compound  symmetry  case  theory  lattice thermal conductivity [W/(m K)]  isotopically pure lattice thermal conductivity [W/(m K)]  lattice thermal conductivity in 100 nm grains [W/(m K)]  lattice thermal diffusivity [mm²/s]  isochoric heat capacity [MJ/(m³ K)]  heat capacity weighted anharmonic linewidth percent of frequency
tetragonal CaAu2F8  I422  at 600 K  r2SCAN meta-GGA  1.3  1.3  1.1  0.50  2.61  7.1